Sn5Te6 (space group R-3m), point defect H_i by r2SCAN meta-GGA => single-atom hydrogen binding energy in the host -0.61 eV, ΔV_rel(H_i) 13.0 Å3, M_tot(host cell + one H atom) − M_tot(host cell) 0.00 Bohr magnetons
stishovite (silica) (space group P42/mnm), point defect H_i by r2SCAN meta-GGA => single-atom hydrogen binding energy in the host -4.94 eV, ΔV_rel(H_i) 3.4 Å3, M_tot(host cell + one H atom) − M_tot(host cell) 1 Bohr magnetons
IrOsTaZn (space group F-43m), point defect H_i by r2SCAN meta-GGA => single-atom hydrogen binding energy in the host -1.33 eV
ZrOsP (space group P-62m), interstitial H by r2SCAN meta-GGA => single-atom hydrogen binding energy in the host -0.23 eV, ΔV_rel(H_i) 5.2 Å3, M_tot(host cell + one H atom) − M_tot(host cell) 0.00 Bohr magnetons
NbGeAs (space group Pnma), interstitial H by r2SCAN meta-GGA (remark: in a cell of 24 atoms) => single-atom hydrogen binding energy in the host -1.26 eV, ΔV_rel(H_i) 6.4 Å3
X2-YSO (space group C2/c), point defect H_i by r2SCAN meta-GGA => single-atom hydrogen binding energy in the host -2.33 eV, ΔV_rel(H_i) 3.0 Å3, M_tot(host cell + one H atom) − M_tot(host cell) 1 Bohr magnetons
C2Sc2Ta (space group P-3m1), point defect H_i by r2SCAN meta-GGA => single-atom hydrogen binding energy in the host 1.03 eV, ΔV_rel(H_i) -0.8 Å3, M_tot(host cell + one H atom) − M_tot(host cell) 0.00 Bohr magnetons
Al8Au3Ga (space group Pm-3m), point defect H_i by r2SCAN meta-GGA (remark: sensitive to the k-mesh) => single-atom hydrogen binding energy in the host -1.13 eV
C15b MgNdNi4, point defect H_i by r2SCAN meta-GGA (remark: 4f moments left out) => single-atom hydrogen binding energy in the host 0.35 eV, ΔV_rel(H_i) 4.4 Å3, M_tot(host cell + one H atom) − M_tot(host cell) -0.64 Bohr magnetons
Fe9Mn3Sn8 (space group R-3m), point defect H_i by r2SCAN meta-GGA => single-atom hydrogen binding energy in the host 0.14 eV, ΔV_rel(H_i) -1.2 Å3, M_tot(host cell + one H atom) − M_tot(host cell) -0.52 Bohr magnetons, loss of net moment upon insertion of a single hydrogen atom 0.52 Bohr magnetons
AsB2Co6 (space group Immm), point defect H_i by r2SCAN meta-GGA => single-atom hydrogen binding energy in the host -0.15 eV, ΔV_rel(H_i) 1.9 Å3, M_tot(host cell + one H atom) − M_tot(host cell) -0.15 Bohr magnetons, loss of net moment upon insertion of a single hydrogen atom 0.15 Bohr magnetons
Al4CuPt (space group P4/mmm), point defect H_i by r2SCAN meta-GGA (remark: in a cell of 12 atoms) => single-atom hydrogen binding energy in the host -0.45 eV, ΔV_rel(H_i) 2.2 Å3